First-principles data

| compound | symmetry | method | calculated energy by which the lowest direct gap exceeds the band gap with the DD-RSH-CAM functional [eV] |
|---|---|---|---|
| defect chalcopyrite cadmium gallium telluride | - | DD-RSH-CAM with spin-orbit coupling | 0.07 |
| ScAsO$_{4}$ (scandium arsenate) | #88 | DD-RSH-CAM with spin-orbit coupling | 0.23 |
| Na$_{3}$GeTaSi$_{3}$O$_{12}$ | #9 | DD-RSH-CAM with spin-orbit coupling | 0.00 |
| AlAs (aluminum arsenide) | - | DD-RSH-CAM with spin-orbit coupling | 0.94 |
| Al$_{2}$GeTe | #122 | DD-RSH-CAM with spin-orbit coupling | 0.00 |
| CaSi2O5 | Pbam | DD-RSH-CAM | 0.04 |
| SrMo$_{2}$O$_{4}$(AsO$_{4}$)$_{2}$ | #14 | DD-RSH-CAM with spin-orbit coupling | 0.04 |
| AgMg2AlTe4 | I-42m | DD-RSH-CAM with spin-orbit coupling | 0.00 |
| zinc-blende BeS | F-43m | DD-RSH-CAM | 2.75 |
| forsterite (Mg2SiO4) | Pnma | DD-RSH-CAM | 0.00 |
| Cs2LiAl3F12 | R-3m | DD-RSH-CAM with spin-orbit coupling | 0.00 |
| CsHg2I5 | P21/m | DD-RSH-CAM with spin-orbit coupling | 0.00 |
| TaSbO$_{4}$ | #2 | DD-RSH-CAM with spin-orbit coupling | 0.00 |
| K2BaO2 | P-3m1 | DD-RSH-CAM with spin-orbit coupling | 0.43 |
| Ca$_{6}$N$_{3}$IBr$_{2}$ | #164 | DD-RSH-CAM with spin-orbit coupling | 0.00 |
| Cu$_{2}$CdSiSeS$_{3}$ | #8 | DD-RSH-CAM with spin-orbit coupling | 0.00 |
| Al$_{5}$As$_{3}$Se$_{3}$ | #8 | DD-RSH-CAM with spin-orbit coupling | 0.11 |
| K2PbIn2O6 | Cmcm | DD-RSH-CAM with spin-orbit coupling | 0.05 |
| BaCa$_{2}$MgSi$_{2}$O$_{8}$ | #147 | DD-RSH-CAM with spin-orbit coupling | 0.10 |
| strontium gallium nitride Sr$_{3}$GaN$_{3}$ | #176 | DD-RSH-CAM with spin-orbit coupling | 0.10 |
| YInSe2 | R-3m | DD-RSH-CAM with spin-orbit coupling | 0.90 |
| NaNbS2 | P63/mmc | DD-RSH-CAM with spin-orbit coupling | 0.63 |
| chalcopyrite silver aluminium sulfide | #122 | DD-RSH-CAM with spin-orbit coupling | 0.02 |
| lanthanum titanium oxide La$_{4}$Ti$_{3}$O$_{12}$ | #148 | DD-RSH-CAM with spin-orbit coupling | 0.00 |